Simulation summary

1. BaBe13 in Fm-3c: r²SCAN, for its lowest face E_surf 1.32 J/m², work function Φ 2.59 eV
2. CsTb7Ni4Cu12Si14Sb2 in P4/mmm: r²SCAN, for its lowest face E_surf 0.27 J/m²
3. YZr5N8 in I-4: r²SCAN, for its lowest face E_surf 1.41 J/m²
4. CsLa4Ni9ZnGe10 in Cc: r²SCAN, for its lowest face E_surf 0.31 J/m², work function Φ 0.81 eV
5. Cs5Nb12O32 in P2/m: r²SCAN, for its lowest face E_surf 0.15 J/m², work function Φ 1.66 eV
6. KHf3N4 in R-3m: r²SCAN+rVV10, for its lowest face E_surf 0.84 J/m²
7. Re4TcC3 in P-6m2: r²SCAN, for its lowest face E_surf 3.66 J/m², work function Φ 5.93 eV
8. NaLiBaGeO4 in I-4: r²SCAN, for its lowest face E_surf 0.67 J/m², ionisation energy (IE) for this crystal face 4.85 eV
9. Zr5In4 in P4/mmm: r²SCAN, for its lowest face E_surf 1.28 J/m², work function Φ 3.89 eV
10. Pd3Pt3Pb2Si in P-62m: r²SCAN, for its lowest face E_surf 0.96 J/m², work function Φ 4.44 eV
11. RbFe12Co14Ga4 in P4/mmm: r²SCAN, for its lowest face E_surf 0.29 J/m², work function Φ 1.90 eV
12. NaHf3Zr6Al6C12Bi2 in P-3m1: r²SCAN, for its lowest face E_surf 0.28 J/m², work function Φ 3.81 eV
13. GaB6 in C2/m: r²SCAN, for its lowest face E_surf 0.63 J/m², work function Φ 4.60 eV
14. rock-salt TaC in Fm-3m: r²SCAN, for its lowest face E_surf 1.68 J/m², work function Φ 3.60 eV; vs expt.: work function = 3.8 eV
15. Hf10Ga3PbSnC6 in P3m1: PBEsol, for its lowest face E_surf 0.51 J/m², work function Φ 4.83 eV
16. NaRhSi in P4/nmm: r²SCAN, for its lowest face E_surf 0.28 J/m², work function Φ 2.44 eV
17. Ti2BiO in Cmmm: r²SCAN, for its lowest face E_surf 0.20 J/m², work function Φ 4.68 eV
18. HgCd3 in P63/mmc: r²SCAN+rVV10, for its lowest face E_surf 0.47 J/m², work function Φ 3.94 eV
19. Cu2MgGeSe4 in I-42m: r²SCAN, for its lowest face E_surf 0.33 J/m², ionisation energy (IE) for this crystal face 5.01 eV
20. CaGaN in P4/nmm: r²SCAN+rVV10, for its lowest face E_surf 0.79 J/m², work function Φ 3.41 eV
21. BaLaY4O8 in Pmn2_1: r²SCAN, for its lowest face E_surf 0.58 J/m², work function Φ 1.86 eV
22. Nb6Hg2Zn in I4/mmm: r²SCAN+rVV10, for its lowest face E_surf 1.06 J/m², work function Φ 4.53 eV
23. Li2Pt2Ti2O9 in P-3c1: r²SCAN, for its lowest face E_surf 0.35 J/m², ionisation energy (IE) for this crystal face 5.78 eV
24. M-Nb2O5 in I4/mmm: r²SCAN, for its lowest face E_surf 0.51 J/m², ionisation energy (IE) for this crystal face 6.35 eV